Computed values

HI adsorbed on Ru(0001) with a precoverage of 2.0 CH2CHCHCH2 nm⁻², simulation cell of 1.02 nm² in the surface plane by rev-vdW-DF2 => closest I(ads)–Ru(surf) contact 2.70 Å, I–H bond length in the adsorbate 1.76 Å